Zr (P63/mmc), Cr migration by the interstitial mechanism | RPBE on r²SCAN geometries (remark: the same calculation in r2SCAN missed its lab check) | highest transition-state energy, with the substitutional dopant as the zero of energy 1.23 eV
the first transition state in the aqueous cleavage of the Si-N bond of Si(OH)3-NHSiH3 (a cluster model of silicon nitride) by HF, 2 further explicit waters, etchant at 1 mol/L, associative path; at this point: Si-F forms | ωB97M-V/SMD//B3LYP-D4 | Wiberg bond index of the Si–N bond to the leaving group 0.53 | IAO-derived charge of the silicon center 1.90 e | q$_{IAO}$(leaving N) -0.94 e | Wiberg bond index (WBI) for the incipient Si–F bond 0.12